DFT results

Ba₂SnO₂Se₂ [No. 139]
functional: DFT (r2SCAN)
energy spacing of the two uppermost valence bands: 0.00 eV

C8H5NO6 [C2/c]
functional: r²SCAN+rVV10
energy spacing of the two uppermost valence bands: 0.00 eV